Simulation summary

* outward diffusion of H at the Si-terminated tetragonal MoSi2(112) surface, 1.2 H atoms/nm², from its most stable site 2.15 to 4.3 Å deep to that up to 2.15 Å deep, no tunneling: RPBE + harmonic transition-state theory on rescaled rev-vdW-DF2 geometries and vibrations (remark: not checked against measurements) log10 of the rate constant in s⁻¹ (200 °C) 12.7, log10 of the rate constant in s⁻¹ (300 °C) 12.8, log10 of the rate constant in s⁻¹ (400 °C) 12.9
* interstitial H in an amorphous HfO2 stack with W(110) electrodes on both sides and 6.2 extra O per nm², interface 1, 3.8 Å on the electrode side, density per area 8.8×10¹³ cm⁻²: r²SCAN (remark: one site in one model) length of the H atom's shortest bond, to W 1.83 Å, Bader charge of the H atom -0.58 e
* N on O's site in amorphous In-Zn oxide (In:Zn = 1:2): DD-PBE0 (remark: a learned potential made the glass; not checked against measurements, and a related check on crystals missed) standard deviation over sites of the transition level (+1/-1) 0.19 eV, standard deviation over sites of the transition level above valence band (+1/-1) 0.23 eV
* (11-20) surface of α-AlF3, reaction Al* + F* + Ga(NMe2)3(g) → Al(NMe2)* + GaF(NMe2)2(g) at a top Al atom (originally bonded to 5 F), 1.39 nm² surface cell: ωB97M-V//r2SCAN+rVV10 (remark: not checked against measurements) reaction energy of the ligand's uptake -0.10 eV
* reaction Al(N(CH3)2)(CH3)* → Al(N(CH3)2)* + CH3* on W(110): RPBE//rev-vdW-DF2 (remark: this method puts whole depositions too far uphill) reaction energy (each species adsorbed separately) 0.16 eV
* CNH adsorbate on Ru(10-11): rev-vdW-DF2 shortest bond from adsorbate C to surface Ru 2.03 Å, shortest bond from adsorbate N to surface Ru 2.10 Å, C-N bond length within the adsorbate 1.35 Å, N-H bond length within the adsorbate 1.02 Å
* initially bare Si0.5Ge0.5(100), with buckled dimers (p(2×2)), after adsorbing 8.2 Br per nm², reaction HBr(g) → Br(surface) + 1/2 H2(g), 1.23 nm² surface cell: RPBE//r2SCAN+rVV10 (remark: r2SCAN+rVV10 missed its lab check on metals; a rebuilt layer, which a real surface needn't reach; one random arrangement of the alloy) mean reaction energy (from zero up to this coverage) -0.88 eV
* Si-O bond breaking on silicon (modeled by the cluster SiH2(SiH3)-OH) by an aqueous HF etchant, 3 additional explicit H₂O, etchant at 1 mol L⁻¹, associative reaction path: ωB97M-V/C-PCM//B3LYP-D4 (remark: this method missed its lab check; no saddle was found, so a constrained structure stands in for it) Gibbs energy of the third transition state relative to the separated reactants (Si-O breaks, 25 °C) 16.8 kJ/mol